Computed values

## coloradoite (HgTe)
PBEsol0 results
calculated energy gap between occupied and unoccupied states: 0.000 eV